Relaxed structures from a DFT study of Ni(CH3C(CH2)CH3)(tmeda)Cl adsorbed on Al-terminated Ni2Al3(10-11)

They can include metastable forms and reference structures, such as a clean host or a free molecule. Learned potentials proposed many of the starting structures, and made any amorphous part.

A slab (Al96C10ClH24N2Ni49), relaxed in rev-vdW-DF2 with the first 80 atoms held:
182
Lattice="14.4624 0 0 -5.5086 13.3723 0 0 0 30" pbc="T T F"
Al 3.022 0.398 6
Al 11.372 2.069 6
Al 5.26 3.741 6
Al -0.852 5.412 6
Al 7.498 7.084 6
Al 1.386 8.755 6
Al 9.737 10.427 6
Al 3.625 12.099 6
Al 5.679 1.039 6.107
Al 8.526 1.554 6.054
Al -0.432 2.711 6.107
Al 2.414 3.226 6.054
Al 7.918 4.382 6.107
Al 10.764 4.897 6.054
Al 1.806 6.054 6.107
Al 4.652 6.569 6.054
Al 10.156 7.725 6.107
Al -1.46 8.24 6.054
Al 4.044 9.397 6.107
Al 6.891 9.912 6.054
Al -2.068 11.068 6.107
Al 0.779 11.583 6.054
Al 6.283 12.74 6.107
Al -5.333 13.255 6.054
Ni 1.365 1.507 7.418
Ni 9.716 3.178 7.418
Ni 3.604 4.85 7.418
Ni -2.508 6.521 7.418
Ni 5.842 8.193 7.418
Ni -0.27 9.864 7.418
Ni 8.081 11.536 7.418
Ni 1.969 13.207 7.418
Ni 10.133 0.478 7.528
Ni 4.022 2.149 7.528
Ni 12.372 3.821 7.528
Ni 6.26 5.492 7.528
Ni 0.148 7.164 7.528
Ni 8.498 8.835 7.528
Ni 2.386 10.507 7.528
Ni -3.725 12.178 7.528
Al 5.819 0.945 8.839
Al -0.292 2.617 8.839
Al 8.058 4.288 8.839
Al 1.946 5.96 8.839
Al 10.296 7.631 8.839
Al 4.184 9.303 8.839
Al -1.928 10.974 8.839
Al 6.423 12.646 8.839
Al 2.973 0.43 8.892
Al 8.477 1.587 8.946
Al 11.324 2.102 8.892
Al 2.365 3.258 8.946
Al 5.212 3.773 8.892
Al 10.716 4.929 8.946
Al -0.9 5.445 8.892
Al 4.604 6.601 8.946
Al 7.45 7.116 8.892
Al -1.508 8.273 8.946
Al 1.338 8.788 8.892
Al 6.843 9.944 8.946
Al 9.689 10.459 8.892
Al 0.73 11.616 8.946
Al 3.577 12.131 8.892
Al -5.381 13.287 8.946
Ni 10.275 0.383 10.257
Ni 4.163 2.054 10.257
Ni 12.514 3.726 10.257
Ni 6.402 5.397 10.257
Ni 0.29 7.069 10.257
Ni 8.64 8.74 10.257
Ni 2.529 10.412 10.257
Ni -3.583 12.083 10.257
Ni 12.932 1.025 10.366
Ni 6.82 2.696 10.366
Ni 0.708 4.368 10.366
Ni 9.058 6.04 10.366
Ni 2.946 7.711 10.366
Ni -3.166 9.383 10.366
Ni 5.185 11.054 10.366
Ni -0.927 12.726 10.366
Al 8.609 1.519 11.645
Al 2.457 3.173 11.615
Al 4.733 6.502 11.65
Al 6.963 9.869 11.637
Al 5.805 0.966 11.721
Al 10.864 4.834 11.703
Al 1.897 5.976 11.733
Al 7.402 7.155 11.748
Al 10.248 7.647 11.726
Al -1.363 8.168 11.688
Al 4.151 9.332 11.71
Al 9.624 10.505 11.72
Al -1.962 11.003 11.725
Al 0.866 11.531 11.653
Al 6.432 12.658 11.693
Al -5.234 13.208 11.713
Al 2.938 0.464 11.778
Al 11.278 2.11 11.768
Al -0.35 2.65 11.791
Al 5.156 3.784 11.753
Al 8.009 4.313 11.755
Al -0.948 5.479 11.75
Al 1.304 8.819 11.767
Al 3.545 12.169 11.789
Ni -3.014 9.276 13.13
Ni 7.032 2.585 13.248
Ni 3.524 4.91 13.244
Ni 9.186 5.912 13.2
Ni -2.6 6.595 13.197
Ni 3.126 7.595 13.163
Ni 5.742 8.257 13.236
Ni 5.346 10.941 13.208
Ni -0.752 12.605 13.183
Ni 13.145 0.924 13.287
Ni 9.669 3.27 13.26
Ni 0.895 4.219 13.272
Ni -0.354 9.893 13.278
Ni 7.984 11.624 13.294
Ni 1.876 13.275 13.304
Ni 1.255 1.508 13.359
Al 2.849 2.933 14.275
Al 8.912 1.356 14.393
Al 11.5 2.259 14.44
Al 5.349 3.829 14.432
Al -0.893 5.428 14.418
Al 7.475 7.04 14.428
Al 7.185 9.702 14.372
Al 9.775 10.438 14.356
Al 1.007 11.398 14.441
Al 6.085 12.895 14.369
Al 2.974 0.251 14.46
Al 5.532 1.138 14.454
Al 1.77 6.085 14.49
Al 4.874 6.43 14.46
Al 10.132 7.729 14.537
Al 1.364 8.681 14.471
Al 3.958 9.42 14.469
Al -2.085 11.048 14.511
Al 3.591 12.048 14.511
Al -1.337 8.193 14.627
Al -0.341 2.732 14.732
Al 7.995 4.321 14.682
Al 10.861 4.86 14.677
Al -5.212 13.087 14.727
Ni -2.579 6.639 15.815
H 2.065 3.73 16.63
H 12.682 0.716 16.685
H 7.184 11.609 16.697
H 2.069 1.951 16.756
H 8.75 10.762 16.844
Cl 8.274 4.089 16.869
H 0.267 5.008 16.89
N 0.161 2.889 16.99
N 8.87 12.883 16.977
C 1.633 2.869 17.166
H -1.355 4.354 17.246
C 8.153 11.603 17.218
H 10.193 8.87 17.303
H -2.704 9.724 17.294
C -0.282 4.233 17.443
H -3.766 11.938 17.424
C 13.45 0.574 17.465
H 1.782 0.323 17.632
C 11.132 6.382 17.644
C -2.552 7.574 17.643
H 10.04 6.44 17.662
C -3.27 8.901 17.764
C -4.343 12.805 17.772
C -0.491 1.918 17.933
H -0.562 8.418 17.903
H 11.527 5.467 18.097
H 1.899 2.969 18.234
H -0.629 6.665 18.152
H 13.061 2.414 18.302
C -1.185 7.599 18.295
H 7.981 11.476 18.302
H 12.925 0.177 18.356
H -0.076 4.353 18.523
H 0.172 1.799 18.808
H -3.397 9.153 18.837
H -4.577 12.683 18.846
H -1.297 7.759 19.387

A slab (Al96C10ClH24N2Ni49), relaxed in rev-vdW-DF2 with the first 80 atoms held:
182
Lattice="14.4624 0 0 -5.5086 13.3723 0 0 0 30" pbc="T T F"
Al 3.022 0.398 6
Al 11.372 2.069 6
Al 5.26 3.741 6
Al -0.852 5.412 6
Al 7.498 7.084 6
Al 1.386 8.755 6
Al 9.737 10.427 6
Al 3.625 12.099 6
Al 5.679 1.039 6.107
Al 8.526 1.554 6.054
Al -0.432 2.711 6.107
Al 2.414 3.226 6.054
Al 7.918 4.382 6.107
Al 10.764 4.897 6.054
Al 1.806 6.054 6.107
Al 4.652 6.569 6.054
Al 10.156 7.725 6.107
Al -1.46 8.24 6.054
Al 4.044 9.397 6.107
Al 6.891 9.912 6.054
Al -2.068 11.068 6.107
Al 0.779 11.583 6.054
Al 6.283 12.74 6.107
Al -5.333 13.255 6.054
Ni 1.365 1.507 7.418
Ni 9.716 3.178 7.418
Ni 3.604 4.85 7.418
Ni -2.508 6.521 7.418
Ni 5.842 8.193 7.418
Ni -0.27 9.864 7.418
Ni 8.081 11.536 7.418
Ni 1.969 13.207 7.418
Ni 10.133 0.478 7.528
Ni 4.022 2.149 7.528
Ni 12.372 3.821 7.528
Ni 6.26 5.492 7.528
Ni 0.148 7.164 7.528
Ni 8.498 8.835 7.528
Ni 2.386 10.507 7.528
Ni -3.725 12.178 7.528
Al 5.819 0.945 8.839
Al -0.292 2.617 8.839
Al 8.058 4.288 8.839
Al 1.946 5.96 8.839
Al 10.296 7.631 8.839
Al 4.184 9.303 8.839
Al -1.928 10.974 8.839
Al 6.423 12.646 8.839
Al 2.973 0.43 8.892
Al 8.477 1.587 8.946
Al 11.324 2.102 8.892
Al 2.365 3.258 8.946
Al 5.212 3.773 8.892
Al 10.716 4.929 8.946
Al -0.9 5.445 8.892
Al 4.604 6.601 8.946
Al 7.45 7.116 8.892
Al -1.508 8.273 8.946
Al 1.338 8.788 8.892
Al 6.843 9.944 8.946
Al 9.689 10.459 8.892
Al 0.73 11.616 8.946
Al 3.577 12.131 8.892
Al -5.381 13.287 8.946
Ni 10.275 0.383 10.257
Ni 4.163 2.054 10.257
Ni 12.514 3.726 10.257
Ni 6.402 5.397 10.257
Ni 0.29 7.069 10.257
Ni 8.64 8.74 10.257
Ni 2.529 10.412 10.257
Ni -3.583 12.083 10.257
Ni 12.932 1.025 10.366
Ni 6.82 2.696 10.366
Ni 0.708 4.368 10.366
Ni 9.058 6.04 10.366
Ni 2.946 7.711 10.366
Ni -3.166 9.383 10.366
Ni 5.185 11.054 10.366
Ni -0.927 12.726 10.366
Al 8.602 1.5 11.645
Al 2.497 3.163 11.639
Al -1.383 8.179 11.642
Al 6.973 9.852 11.646
Al 0.859 11.527 11.641
Al 5.786 0.96 11.715
Al 8.031 4.307 11.722
Al 10.857 4.833 11.689
Al 1.928 5.979 11.709
Al 4.738 6.512 11.65
Al 10.276 7.645 11.706
Al 4.163 9.317 11.712
Al -1.955 10.997 11.723
Al 6.409 12.653 11.7
Al -5.245 13.21 11.662
Al 2.938 0.451 11.773
Al 11.271 2.118 11.792
Al -0.349 2.656 11.764
Al 5.174 3.798 11.773
Al -0.929 5.469 11.809
Al 7.414 7.14 11.781
Al 1.304 8.808 11.785
Al 9.649 10.488 11.763
Al 3.542 12.15 11.79
Ni 13.078 0.922 13.194
Ni 6.968 2.576 13.177
Ni 0.904 4.248 13.158
Ni 9.222 5.932 13.207
Ni 3.12 7.597 13.196
Ni -2.99 9.285 13.176
Ni 5.368 10.926 13.2
Ni -0.744 12.599 13.2
Ni 1.29 1.565 13.285
Ni 9.621 3.247 13.28
Ni 3.525 4.905 13.271
Ni -2.617 6.574 13.264
Ni 5.755 8.251 13.286
Ni -0.347 9.904 13.287
Ni 8.007 11.591 13.271
Ni 1.877 13.268 13.271
Al 8.782 1.405 14.419
Al 2.674 3.056 14.447
Al 4.897 6.398 14.439
Al -1.222 8.027 14.41
Al 7.187 9.724 14.424
Al 1.086 11.383 14.415
Al 6.229 12.792 14.441
Al 3.016 0.352 14.475
Al 5.594 1.087 14.473
Al 5.278 3.734 14.479
Al 7.861 4.396 14.494
Al -0.875 5.323 14.542
Al 1.724 6.074 14.464
Al 7.502 7.055 14.495
Al 10.085 7.804 14.451
Al 1.384 8.702 14.505
Al 3.943 9.469 14.461
Al 9.785 10.472 14.463
Al -2.094 11.091 14.496
Al 3.676 12.141 14.507
Al -5.151 13.142 14.481
Al 11.411 2.143 14.563
Al -0.409 2.729 14.589
Al 10.888 4.817 14.603
Ni 12.461 3.861 16.017
H 2.331 3.209 16.716
H 10.693 5.958 16.731
Cl 11.54 1.69 16.846
H -1.543 6.91 16.99
C 11.057 4.966 17.054
H -4.533 11.664 17.243
H 0.367 0.771 17.265
H 0.67 3.198 17.404
H 10.257 4.305 17.409
C 1.718 3.419 17.655
H 7.561 12.389 17.748
H 2.712 0.865 17.758
C 12.308 4.963 17.761
H 1.815 4.497 17.852
H -0.281 6.068 17.923
C -1.365 6.248 17.852
H 4.278 2.778 18.337
C -4.346 11.771 18.341
C 0.611 0.757 18.364
H -3.276 11.984 18.476
C 2.056 1.208 18.595
H -0.071 1.476 18.844
N 2.186 2.654 18.775
H -1.666 6.801 18.764
H 9.891 10.807 18.82
C 7.885 12.479 18.813
N -5.167 12.815 18.928
H 11.88 3.182 18.951
C 12.49 4.091 18.982
C 3.547 3.019 19.142
H -0.918 3.805 19.124
H 3.599 4.099 19.339
H 7.69 11.52 19.314
H 7.271 13.26 19.283
H 2.422 0.729 19.517
H 12.199 4.671 19.881
H 3.846 2.482 20.053

A slab (Al96C10ClH24N2Ni49), relaxed in rev-vdW-DF2 with the first 80 atoms held:
182
Lattice="14.4624 0 0 -5.5086 13.3723 0 0 0 30" pbc="T T F"
Al 3.022 0.398 6
Al 11.372 2.069 6
Al 5.26 3.741 6
Al -0.852 5.412 6
Al 7.498 7.084 6
Al 1.386 8.755 6
Al 9.737 10.427 6
Al 3.625 12.099 6
Al 5.679 1.039 6.107
Al 8.526 1.554 6.054
Al -0.432 2.711 6.107
Al 2.414 3.226 6.054
Al 7.918 4.382 6.107
Al 10.764 4.897 6.054
Al 1.806 6.054 6.107
Al 4.652 6.569 6.054
Al 10.156 7.725 6.107
Al -1.46 8.24 6.054
Al 4.044 9.397 6.107
Al 6.891 9.912 6.054
Al -2.068 11.068 6.107
Al 0.779 11.583 6.054
Al 6.283 12.74 6.107
Al -5.333 13.255 6.054
Ni 1.365 1.507 7.418
Ni 9.716 3.178 7.418
Ni 3.604 4.85 7.418
Ni -2.508 6.521 7.418
Ni 5.842 8.193 7.418
Ni -0.27 9.864 7.418
Ni 8.081 11.536 7.418
Ni 1.969 13.207 7.418
Ni 10.133 0.478 7.528
Ni 4.022 2.149 7.528
Ni 12.372 3.821 7.528
Ni 6.26 5.492 7.528
Ni 0.148 7.164 7.528
Ni 8.498 8.835 7.528
Ni 2.386 10.507 7.528
Ni -3.725 12.178 7.528
Al 5.819 0.945 8.839
Al -0.292 2.617 8.839
Al 8.058 4.288 8.839
Al 1.946 5.96 8.839
Al 10.296 7.631 8.839
Al 4.184 9.303 8.839
Al -1.928 10.974 8.839
Al 6.423 12.646 8.839
Al 2.973 0.43 8.892
Al 8.477 1.587 8.946
Al 11.324 2.102 8.892
Al 2.365 3.258 8.946
Al 5.212 3.773 8.892
Al 10.716 4.929 8.946
Al -0.9 5.445 8.892
Al 4.604 6.601 8.946
Al 7.45 7.116 8.892
Al -1.508 8.273 8.946
Al 1.338 8.788 8.892
Al 6.843 9.944 8.946
Al 9.689 10.459 8.892
Al 0.73 11.616 8.946
Al 3.577 12.131 8.892
Al -5.381 13.287 8.946
Ni 10.275 0.383 10.257
Ni 4.163 2.054 10.257
Ni 12.514 3.726 10.257
Ni 6.402 5.397 10.257
Ni 0.29 7.069 10.257
Ni 8.64 8.74 10.257
Ni 2.529 10.412 10.257
Ni -3.583 12.083 10.257
Ni 12.932 1.025 10.366
Ni 6.82 2.696 10.366
Ni 0.708 4.368 10.366
Ni 9.058 6.04 10.366
Ni 2.946 7.711 10.366
Ni -3.166 9.383 10.366
Ni 5.185 11.054 10.366
Ni -0.927 12.726 10.366
Al 8.605 1.504 11.639
Al 2.484 3.16 11.642
Al 4.74 6.51 11.647
Al -1.376 8.18 11.638
Al 6.968 9.861 11.629
Al 0.865 11.528 11.639
Al 5.793 0.957 11.707
Al 8.027 4.309 11.724
Al 10.85 4.828 11.684
Al 1.924 5.979 11.712
Al 10.273 7.646 11.693
Al 4.161 9.318 11.71
Al 9.635 10.493 11.743
Al -1.96 11.002 11.723
Al 6.427 12.654 11.704
Al -5.239 13.202 11.724
Al 2.931 0.463 11.763
Al 11.284 2.109 11.816
Al -0.351 2.646 11.784
Al 5.171 3.792 11.774
Al -0.939 5.468 11.795
Al 7.415 7.143 11.784
Al 1.309 8.807 11.781
Al 3.548 12.153 11.797
Ni -2.99 9.286 13.141
Ni 6.97 2.57 13.181
Ni 0.897 4.256 13.161
Ni 9.214 5.943 13.198
Ni -2.626 6.596 13.242
Ni 3.122 7.591 13.187
Ni 5.371 10.918 13.192
Ni -0.743 12.594 13.184
Ni 13.098 0.929 13.278
Ni 9.623 3.247 13.269
Ni 3.525 4.896 13.268
Ni 5.755 8.249 13.277
Ni -0.334 9.896 13.271
Ni 8.018 11.63 13.309
Ni 1.872 13.265 13.273
Ni 1.246 1.515 13.358
Al 2.973 0.279 14.43
Al 8.799 1.392 14.4
Al 2.691 3.016 14.409
Al 4.889 6.402 14.436
Al 10.054 7.843 14.432
Al -1.254 8.055 14.419
Al 7.253 9.693 14.351
Al 9.834 10.53 14.401
Al 1.076 11.381 14.416
Al 6.168 12.817 14.409
Al 5.56 1.087 14.454
Al 5.286 3.74 14.484
Al 7.879 4.384 14.497
Al -0.882 5.369 14.52
Al 1.742 6.064 14.475
Al 7.49 7.035 14.502
Al 1.378 8.684 14.499
Al 3.945 9.458 14.455
Al -2.047 11.05 14.504
Al 3.657 12.118 14.52
Al 11.415 2.195 14.598
Al -0.417 2.788 14.609
Al 10.88 4.851 14.577
Al -5.26 13.162 14.803
Ni 12.453 3.951 16.025
H 6.798 11.26 16.622
H 11.088 6.228 16.821
Cl 11.208 1.917 16.896
N -5.222 13.145 17.05
H 1.434 1.56 17.062
H -1.032 6.868 17.06
H 8.363 10.593 17.121
H -0.338 1.807 17.2
C 11.305 5.213 17.186
H -3.141 12.754 17.18
H -4.155 11.301 17.253
H 12.691 0.013 17.449
C 0.507 1.172 17.506
H 5.147 10.071 17.545
C 7.523 11.247 17.455
H 10.432 4.673 17.568
C -4.082 12.348 17.573
H 6.383 8.782 17.744
C 7.98 12.683 17.728
C -1.889 5.004 17.808
H 0.148 5.784 17.83
C -0.894 6.139 17.873
C 5.894 9.654 18.238
H 0.592 1.195 18.608
N 6.845 10.69 18.62
H -4.076 12.404 18.676
H -1.016 6.68 18.833
H 8.14 12.803 18.815
H 11.961 3.261 18.979
H -0.752 3.612 19.029
C 12.706 4.064 18.985
H 5.368 9.289 19.132
H 8.395 9.334 19.206
C 7.794 10.184 19.603
H -1.882 4.643 19.922
H 8.49 10.977 19.913
H 7.254 9.841 20.496

A slab (Al96C10ClH24N2Ni49, net moment 0.6 μB), relaxed in rev-vdW-DF2 with the first 80 atoms held:
182
Lattice="14.4624 0 0 -5.5086 13.3723 0 0 0 30" pbc="T T F"
Al 3.022 0.398 6
Al 11.372 2.069 6
Al 5.26 3.741 6
Al -0.852 5.412 6
Al 7.498 7.084 6
Al 1.386 8.755 6
Al 9.737 10.427 6
Al 3.625 12.099 6
Al 5.679 1.039 6.107
Al 8.526 1.554 6.054
Al -0.432 2.711 6.107
Al 2.414 3.226 6.054
Al 7.918 4.382 6.107
Al 10.764 4.897 6.054
Al 1.806 6.054 6.107
Al 4.652 6.569 6.054
Al 10.156 7.725 6.107
Al -1.46 8.24 6.054
Al 4.044 9.397 6.107
Al 6.891 9.912 6.054
Al -2.068 11.068 6.107
Al 0.779 11.583 6.054
Al 6.283 12.74 6.107
Al -5.333 13.255 6.054
Ni 1.365 1.507 7.418
Ni 9.716 3.178 7.418
Ni 3.604 4.85 7.418
Ni -2.508 6.521 7.418
Ni 5.842 8.193 7.418
Ni -0.27 9.864 7.418
Ni 8.081 11.536 7.418
Ni 1.969 13.207 7.418
Ni 10.133 0.478 7.528
Ni 4.022 2.149 7.528
Ni 12.372 3.821 7.528
Ni 6.26 5.492 7.528
Ni 0.148 7.164 7.528
Ni 8.498 8.835 7.528
Ni 2.386 10.507 7.528
Ni -3.725 12.178 7.528
Al 5.819 0.945 8.839
Al -0.292 2.617 8.839
Al 8.058 4.288 8.839
Al 1.946 5.96 8.839
Al 10.296 7.631 8.839
Al 4.184 9.303 8.839
Al -1.928 10.974 8.839
Al 6.423 12.646 8.839
Al 2.973 0.43 8.892
Al 8.477 1.587 8.946
Al 11.324 2.102 8.892
Al 2.365 3.258 8.946
Al 5.212 3.773 8.892
Al 10.716 4.929 8.946
Al -0.9 5.445 8.892
Al 4.604 6.601 8.946
Al 7.45 7.116 8.892
Al -1.508 8.273 8.946
Al 1.338 8.788 8.892
Al 6.843 9.944 8.946
Al 9.689 10.459 8.892
Al 0.73 11.616 8.946
Al 3.577 12.131 8.892
Al -5.381 13.287 8.946
Ni 10.275 0.383 10.257
Ni 4.163 2.054 10.257
Ni 12.514 3.726 10.257
Ni 6.402 5.397 10.257
Ni 0.29 7.069 10.257
Ni 8.64 8.74 10.257
Ni 2.529 10.412 10.257
Ni -3.583 12.083 10.257
Ni 12.932 1.025 10.366
Ni 6.82 2.696 10.366
Ni 0.708 4.368 10.366
Ni 9.058 6.04 10.366
Ni 2.946 7.711 10.366
Ni -3.166 9.383 10.366
Ni 5.185 11.054 10.366
Ni -0.927 12.726 10.366
Al 10.837 4.845 11.634
Al 4.732 6.516 11.646
Al 6.975 9.855 11.649
Al 0.861 11.535 11.649
Al -5.252 13.2 11.646
Al 5.796 0.956 11.712
Al 8.625 1.49 11.689
Al -0.314 2.631 11.712
Al 2.495 3.172 11.651
Al 8.039 4.303 11.71
Al 1.913 5.983 11.727
Al 10.26 7.654 11.732
Al -1.375 8.184 11.651
Al 4.164 9.316 11.71
Al -1.953 10.995 11.724
Al 6.378 12.677 11.741
Al 2.937 0.457 11.783
Al 11.289 2.14 11.768
Al 5.173 3.802 11.77
Al -0.936 5.464 11.783
Al 7.412 7.136 11.786
Al 1.305 8.816 11.781
Al 9.656 10.484 11.773
Al 3.528 12.15 11.761
Ni 13.106 0.901 13.197
Ni 6.976 2.585 13.166
Ni 0.876 4.251 13.204
Ni 9.245 5.919 13.212
Ni 3.126 7.598 13.209
Ni -2.99 9.267 13.194
Ni 5.362 10.941 13.187
Ni -0.749 12.604 13.216
Ni 1.271 1.569 13.289
Ni 9.605 3.209 13.3
Ni 3.519 4.907 13.268
Ni -2.587 6.571 13.279
Ni 5.754 8.255 13.286
Ni -0.343 9.931 13.291
Ni 8.011 11.583 13.27
Ni 1.903 13.295 13.291
Al 2.658 3.063 14.448
Al 7.821 4.444 14.45
Al 11.098 4.644 14.367
Al 4.928 6.386 14.433
Al -1.219 8.084 14.446
Al 7.132 9.754 14.45
Al 1.113 11.404 14.417
Al 3.707 12.2 14.446
Al -5.071 13.075 14.439
Al 3.036 0.392 14.496
Al 5.613 1.081 14.474
Al 11.303 1.942 14.454
Al -0.578 2.779 14.457
Al 5.26 3.719 14.476
Al -0.807 5.435 14.506
Al 1.77 6.083 14.5
Al 7.534 7.098 14.501
Al 10.122 7.751 14.511
Al 1.392 8.724 14.498
Al 3.94 9.497 14.456
Al 9.751 10.397 14.486
Al -2.135 11.11 14.49
Al 6.296 12.726 14.543
Al 8.614 1.497 14.661
Cl 7.989 1.667 16.875
H 9.652 3.966 16.856
H 10.481 5.377 17.603
H 5.993 3.463 17.661
C 10.203 4.311 17.742
H 4.056 12.711 17.724
H 11.118 3.713 17.837
H 7.743 4.798 17.781
H 11.414 1.181 17.858
H 5.448 1.941 18.387
C 5.665 2.996 18.599
C 8.132 4.942 18.803
C 3.982 12.732 18.823
H 4.742 3.497 18.948
N 9.361 4.129 18.934
H 8.359 6.023 18.913
C 11.347 1.066 18.953
Ni 8.553 2.098 19.092
H 2.942 12.5 19.096
H 12.061 0.267 19.23
H 4.625 11.917 19.208
C 9.95 0.689 19.387
H 11.698 1.995 19.425
N 6.725 3.092 19.626
C 7.095 4.514 19.826
H 6.202 5.166 19.759
C 10.128 4.525 20.125
H 10.412 5.595 20.072
H 11.043 3.923 20.183
C 9.395 1.164 20.602
H 5.942 1.469 20.719
H 7.497 4.621 20.844
C 6.208 2.521 20.883
H 9.548 4.351 21.039
H 8.66 0.547 21.134
H 5.306 3.066 21.229
H 9.983 1.824 21.25
H 6.983 2.569 21.657

A slab (Al96C10ClH24N2Ni49), relaxed in rev-vdW-DF2 with the first 80 atoms held:
182
Lattice="14.4624 0 0 -5.5086 13.3723 0 0 0 30" pbc="T T F"
Al 3.022 0.398 6
Al 11.372 2.069 6
Al 5.26 3.741 6
Al -0.852 5.412 6
Al 7.498 7.084 6
Al 1.386 8.755 6
Al 9.737 10.427 6
Al 3.625 12.099 6
Al 5.679 1.039 6.107
Al 8.526 1.554 6.054
Al -0.432 2.711 6.107
Al 2.414 3.226 6.054
Al 7.918 4.382 6.107
Al 10.764 4.897 6.054
Al 1.806 6.054 6.107
Al 4.652 6.569 6.054
Al 10.156 7.725 6.107
Al -1.46 8.24 6.054
Al 4.044 9.397 6.107
Al 6.891 9.912 6.054
Al -2.068 11.068 6.107
Al 0.779 11.583 6.054
Al 6.283 12.74 6.107
Al -5.333 13.255 6.054
Ni 1.365 1.507 7.418
Ni 9.716 3.178 7.418
Ni 3.604 4.85 7.418
Ni -2.508 6.521 7.418
Ni 5.842 8.193 7.418
Ni -0.27 9.864 7.418
Ni 8.081 11.536 7.418
Ni 1.969 13.207 7.418
Ni 10.133 0.478 7.528
Ni 4.022 2.149 7.528
Ni 12.372 3.821 7.528
Ni 6.26 5.492 7.528
Ni 0.148 7.164 7.528
Ni 8.498 8.835 7.528
Ni 2.386 10.507 7.528
Ni -3.725 12.178 7.528
Al 5.819 0.945 8.839
Al -0.292 2.617 8.839
Al 8.058 4.288 8.839
Al 1.946 5.96 8.839
Al 10.296 7.631 8.839
Al 4.184 9.303 8.839
Al -1.928 10.974 8.839
Al 6.423 12.646 8.839
Al 2.973 0.43 8.892
Al 8.477 1.587 8.946
Al 11.324 2.102 8.892
Al 2.365 3.258 8.946
Al 5.212 3.773 8.892
Al 10.716 4.929 8.946
Al -0.9 5.445 8.892
Al 4.604 6.601 8.946
Al 7.45 7.116 8.892
Al -1.508 8.273 8.946
Al 1.338 8.788 8.892
Al 6.843 9.944 8.946
Al 9.689 10.459 8.892
Al 0.73 11.616 8.946
Al 3.577 12.131 8.892
Al -5.381 13.287 8.946
Ni 10.275 0.383 10.257
Ni 4.163 2.054 10.257
Ni 12.514 3.726 10.257
Ni 6.402 5.397 10.257
Ni 0.29 7.069 10.257
Ni 8.64 8.74 10.257
Ni 2.529 10.412 10.257
Ni -3.583 12.083 10.257
Ni 12.932 1.025 10.366
Ni 6.82 2.696 10.366
Ni 0.708 4.368 10.366
Ni 9.058 6.04 10.366
Ni 2.946 7.711 10.366
Ni -3.166 9.383 10.366
Ni 5.185 11.054 10.366
Ni -0.927 12.726 10.366
Al 10.836 4.841 11.649
Al 6.977 9.873 11.645
Al 0.856 11.525 11.641
Al -5.253 13.202 11.645
Al 5.799 0.946 11.69
Al 8.624 1.493 11.66
Al -0.31 2.626 11.712
Al 2.509 3.183 11.661
Al 8.014 4.328 11.747
Al 1.937 5.966 11.71
Al 4.743 6.494 11.709
Al 7.394 7.179 11.707
Al 10.259 7.646 11.732
Al -1.377 8.184 11.654
Al 4.175 9.308 11.683
Al -1.95 10.995 11.722
Al 3.527 12.145 11.748
Al 6.379 12.682 11.742
Al 2.936 0.453 11.793
Al 11.293 2.137 11.774
Al 5.175 3.796 11.815
Al -0.939 5.467 11.779
Al 1.301 8.815 11.777
Al 9.66 10.481 11.782
Ni 6.971 2.591 13.09
Ni 13.113 0.895 13.216
Ni 0.863 4.245 13.196
Ni 9.235 5.896 13.238
Ni 3.102 7.611 13.196
Ni -2.996 9.267 13.205
Ni 5.361 10.955 13.184
Ni -0.734 12.612 13.24
Ni 1.894 13.264 13.215
Ni 1.288 1.58 13.3
Ni 9.611 3.209 13.302
Ni 3.558 4.936 13.304
Ni -2.594 6.571 13.283
Ni 5.719 8.254 13.262
Ni -0.361 9.93 13.285
Ni 8.012 11.58 13.279
Al 7.452 7.036 14.344
Al 2.689 3.101 14.443
Al 11.062 4.667 14.414
Al -1.229 8.081 14.449
Al 3.914 9.516 14.403
Al 7.134 9.709 14.419
Al 1.121 11.393 14.397
Al 3.696 12.202 14.434
Al -5.02 13.058 14.418
Al 3.083 0.444 14.509
Al 5.673 1.121 14.463
Al 8.604 1.457 14.54
Al 11.303 1.951 14.47
Al -0.562 2.771 14.461
Al -0.828 5.423 14.494
Al 1.748 6.077 14.45
Al 10.062 7.755 14.486
Al 1.369 8.721 14.484
Al 9.736 10.381 14.502
Al -2.161 11.141 14.473
Al 6.296 12.721 14.54
Al 5.307 3.783 14.628
Al 7.878 4.36 14.594
Al 4.744 6.533 14.696
Cl 7.295 1.578 16.542
Ni 6.688 3.862 16.675
C 4.834 6.411 16.735
H 6.981 6.303 16.843
H 3.525 4.67 17.016
H 2.654 6.232 16.962
H 5.776 8.395 16.954
H 10.015 3.246 17.094
C 6.112 5.663 17.108
H 3.998 8.412 17.141
H 9.519 5.605 17.285
C 3.585 5.734 17.3
C 4.914 7.825 17.34
C 9.621 3.114 18.113
H 9.271 2.08 18.208
H 6.147 5.524 18.214
H 4.106 1.736 18.295
N 8.529 4.071 18.346
C 9.106 5.422 18.29
H 5.648 0.85 18.362
H 3.57 5.793 18.406
H 5.026 7.771 18.443
H 8.336 6.176 18.492
H 10.447 3.279 18.835
C 5.015 1.57 18.891
H 9.923 5.539 19.031
N 5.721 2.844 19.067
H 7.496 1.763 19.296
H 3.888 3.823 19.352
C 7.006 2.637 19.749
C 7.931 3.847 19.678
C 4.861 3.732 19.847
H 4.721 1.13 19.868
H 5.291 4.739 19.931
H 7.376 4.757 19.952
H 8.735 3.729 20.435
H 6.837 2.387 20.821
H 4.7 3.332 20.872
